Compound	Space group	System	Theory	Remark	Substitutional energy [eV]
WNbSe2Te2	P3m1	Bi substituting for Nb, 1 in 4	PBE+D3(BJ)	-	3.32
Al3CuPt	P3m1	substitutional Pd on the Pt site, doped at 1 in 9, biaxially strained by +2% in the (0001) plane	PBEsol	doubtful: it includes the strain energy of another functional's geometry	0.55
SnPtSSe3	P3m1	P substituting for Se (site 1 of 3), 1 in 12	LDA	doubtful: it includes the strain energy of another functional's geometry	0.30
BNi	Cmcm	substitutional Cu on the Ni site, sublattice concentration 1/12	PBEsol	-	1.36
Pt6Si2Ti	P3	substitutional Sb on the Si site (site 1 of 2), sublattice concentration 1/6	PBE	doubtful: it includes the strain energy of another functional's geometry	1.53
CaNiP2Zn	I-4m2	substitutional Ag on the Ni site, sublattice concentration 1/5	PBEsol	-	1.06
marcasite-type As2Ru	Pnnm	substitutional Se on the As site, sublattice concentration 1/16	PBE	doubtful: it includes the strain energy of another functional's geometry	0.24
AgMg2Zn	Fm-3m	substitutional Cd on the Ag site, sublattice concentration 1/8	r2SCAN	doubtful	0.33
GeSi2C2Sn	P3m1	Ga substituting for Ge, 1 in 9	r2SCAN	doubtful	-0.03
Ga2SSe	P-6m2	substitutional In on the Ga site (next to 1 Ga and 3 Se), sublattice concentration 1/16	PBE+D3(BJ)	-	0.38
Si2GeC	P63mc	N substituting for C, 1 in 8	r2SCAN	-	0.22
MoSiC2	P-4m2	P substituting for Mo, 1 in 8	r2SCAN	doubtful: it includes the strain energy of another functional's geometry	-0.86
Ge2SiSn	P-4m2	substitutional C on the Ge site, sublattice concentration 1/16	r2SCAN	-	1.83
GeMg2O6Sn	R3	substitutional Ga on the Ge site, sublattice concentration 1/4	MACE-MPA-0 (machine-learned potential)	-	0.75
Ti3Al	P63/mmc	Zn substituting for Al, 1 in 6	LDA	doubtful: it includes the strain energy of another functional's geometry	0.74
Mo2S2SeTe	P3m1	substitutional Cl on the Te site, sublattice concentration 1/4	r2SCAN	doubtful: it includes the strain energy of another functional's geometry	-0.31
NbMoS3Se	P3m1	Br substituting for S (site 2 of 3), 1 in 12	PET-MAD-S 1.6 (machine-learned potential)	doubtful: it includes the strain energy of another functional's geometry	0.81
KY2CuS4	Cmcm	Pb substituting for Cu, 1 in 4	PBE	doubtful: it includes the strain energy of another functional's geometry	3.08
GeSi	Imm2	substitutional Sb on the Ge site, sublattice concentration 1/16	RPBE	doubtful: it includes the strain energy of another functional's geometry	0.80
BiSbSeTe2	-	substitutional Pb on the Bi site in a sheet, sublattice concentration 1/4	r2SCAN	doubtful: it includes the strain energy of another functional's geometry	0.35
cubic Ag2O	Pn-3m	substitutional Cl on the O site, sublattice concentration 1/8	SevenNet-0 (machine-learned potential)	-	0.76
As2In3P	Pmm2	substitutional Se on the P site, sublattice concentration 1/4	WC	doubtful: it includes the strain energy of another functional's geometry	-0.11
BrClCs2	P4/mmm	substitutional S on the Cl site, sublattice concentration 1/8	PBEsol	-	3.42
β-Ti3Au	Pm-3n	Cu substituting for Au, 1 in 8	LDA	doubtful: it includes the strain energy of another functional's geometry	1.49
α-PbO2-type O2Sn	Pbcn	substitutional Ga on the Sn site, sublattice concentration 1/8	MACE-MPA-0 (machine-learned potential)	-	0.85
AsHgK	P6_3/mmc	substitutional In on the Hg site, sublattice concentration 1/8	r2SCAN	-	0.23
Cd2HgSTe2	P3m1	substitutional As on the Te site (next to 1 Cd and 3 Hg), sublattice concentration 1/8	PBEsol	-	0.82
delafossite CuInO2	R-3m	Mg substituting for Cu, 1 in 7	vdW-DF2	doubtful: it includes the strain energy of another functional's geometry	-2.36
MgO4Zn3	P3m1	substitutional Se on the O site (site 4 of 4), sublattice concentration 1/16	PBEsol	-	3.19
MoNTa	P4/nmm	substitutional O on the N site, sublattice concentration 1/8	LAK	doubtful: it includes the strain energy of another functional's geometry	-1.03
2H-S2W	-	substitutional Cr on the W site, sublattice concentration 1/8	r²SCAN+rVV10	doubtful	0.90
Al3GaMg2O8	R-3m	substitutional Ge on the Al site, sublattice concentration 1/6	LDA	doubtful: it includes the strain energy of another functional's geometry	5.89